Computed values

the reaction N2H4* → NH2NH* + H* on Ru(10-15) precovered with 1.8 PhEt per nm², 1.69 nm² cell, PhEt: ethylbenzene
functional: r²SCAN+rVV10//rev-vdW-DF2
remark: the same calculation in rev-vdW-DF2 missed its lab check on clean surfaces' barriers; any barrier to entering the layer is left out
transition-state level on the energy profile, with the gas-phase reactant as zero: -0.84 eV